Simulation summary

Calculations on gaseous SiI(OMe)3⁻ (doublet, anion of: iodotrimethoxysilane) with ωB97X-D3(BJ) (remark: the ion is at best metastable) yield a lowest net spin population on one methoxy moiety from Hirshfeld partitioning of 0.04 and a highest Hirshfeld spin population on any one OMe ligand of 0.09.

With ωB97X-D3(BJ), we obtain for gaseous HfCp(OMe)3⁺ (doublet, cation of: (cyclopentadienyl)trimethoxohafnium) a lowest net spin population on one methoxy moiety from Hirshfeld partitioning of 0.01 and a highest Hirshfeld spin population on any one OMe ligand of 0.12.

With ωB97X-D3(BJ), we obtain for gaseous TaO(OMe)3⁺ (doublet, cation of: trimethoxooxotantalum) a lowest net spin population on one methoxy moiety from Hirshfeld partitioning of 0.01 and a highest Hirshfeld spin population on any one OMe ligand of 0.06.